DFT results

Q: What does HSE06 on r²SCAN geometries give for an O atom (bonded to 1 In and 2 Ga; 3.07 Å from the defect) at an O vacancy (charge +2; the missing O was bonded to 2 In and 1 Ga; nearest metals In at 2.3 Å, In at 2.5 Å, Ga at 3.0 Å, In at 3.2 Å and Ga at 3.4 Å) in amorphous-phase InGaZnO4 (remark: such values missed their lab check; a learned potential made the glass)?
A: The ¹⁷O quadrupole coupling constant (C_Q) is 5.89 MHz.

Q: What does r²SCAN give for an O atom (bonded to 1 In and 3 Zn; 2.67 Å from the defect) at an O vacancy holding two H (charge 0; as two H on metals; the missing O was bonded to 1 In and 3 Zn; nearest metals Zn at 1.9 Å, Zn at 2.1 Å, In at 2.1 Å, Zn at 2.8 Å and Zn at 3.3 Å) in amorphous In-Ga-Zn oxide (In:Ga:Zn = 3:1:1) (remark: not checked against measurements; a learned potential made the glass; with the core hole its sign may differ)?
A: The initial-state O 1s core-level binding energy shift relative to the O average in the defect-free film is 0.02 eV and the initial-state contribution to the O 1s binding energy shift, referenced to the same atom with no defect present is 0.20 eV.

Q: What does HSE06 give for a nearest-neighbor F_O–V_Al pair in corundum (Al2O3) (most stable geometry for each charge state) (remark: not checked against measurements)?
A: The trap level Et − Ev (0/-) is 1.55 eV, the rate of change with pressure of ET − EV for the (0/-1) level is 0 meV/GPa and the shift per unit pressure of the (0/-1) trap depth measured from the conduction band edge, EC − ET is 52 meV/GPa.

Q: What does HSE06 give for Te_O in monoclinic HfO2 (3-fold Hf-coordinated O site, mean distance 2.08 Å, total magnetic moment 0 μB for q = 0 and 1 μB for q = -1)?
A: The generalized coordinate change ΔQ, charge states 0/-1 is 2.51 amu^½ Å and the largest atomic displacement between the 0 and -1 charge states is 0.18 Å.